Computed values

Calculations on an O-on-F substitution in CsHF in C2/m, no. 12 (site fraction 1/8) with hybrid DFT (HSE06) yield an energy of substitution of 2.70 eV.
Calculations on a neutral Sn vacancy (site 2 of 3) in Sn5Ge11 in P-4m2 (32-atom cell, Sn-rich) with MACE-MPA-0 (machine-learned potential) yield a formation enthalpy of 1.55 eV.
With PBEsol+DMFT, we obtain for the Fe4Pt4Ni (110) surface in I4/mmm, no. 139 (slab thickness = 11.4 Å) a maximum long-time d-shell magnetic moment in the paramagnetic phase of 2.877 μB and a largest instantaneous d-electron local moment of 3.001 μB.
With DFT-PBEsol, we obtain for the ordered CdSn0.5Si0.5As2 (100) surface in I-4, no. 82 (slab thickness = 14.9 Å) a surface energy σ of 0.67 J m-2.
With optB88-vdW, we obtain for Sb substituting for Se (site 3 of 7) in Zr2Pt2SSe7 in P3m1 (1 in 21) (remark: doubtful: it includes the strain energy of another functional's geometry) an energy of substitution of 2.38 eV.
With PET-OMat-S (machine-learned potential), we obtain for a Hg-on-Ga substitution in La3Co7Ga2 in C2/m, no. 12 (site fraction 1/6) an energy of substitution of 1.61 eV.
With HSEsol, we obtain for a Hg-on-Au substitution in Mg2AuGa2 in C2/m, no. 12 (site fraction 1/6) a N(E) within ~0.4 eV of EF of 0.261 states/eV per atom.
With r2SCAN+D3(BJ)-ATM, we obtain for a Te-on-S substitution (site 3 of 5) in ordered Mg0.125Zn0.875S0.625Se0.375 in Cm, no. 8 (site fraction 1/10) an energy of substitution of 1.28 eV.
With DFT-PBEsol, we obtain for a neutral Cu interstitial in CuZnP2O7 in C2 (33-atom cell) a net spin magnetic moment per cell of 2 μB and a highest spin magnetic moment among all atomic sites of 0.464 μB.
Calculations on a neutral vacancy on the Sc sublattice (site 3 of 3) in YSc3Cu4 in P4/mmm, no. 123 (32-atom cell, chemical potentials of the pure elements) with BEEF-vdW (remark: doubtful: it includes the strain energy of another functional's geometry) yield a formation enthalpy of 2.48 eV.
With r2SCAN+rVV10, we obtain for Ga substituting for Ni in Rb2CaNiF6 in Fm-3m (1 in 4) a theoretical maximum bandgap in the neighbourhood of the Fermi energy of 2.500 eV and a theoretical electronic gap between occupied and empty levels of 0.000 eV.
Calculations on TiTa2W8 in C2/m, no. 12 with MACE-MPA-0 (machine-learned potential) yield a B0 of 314 GPa.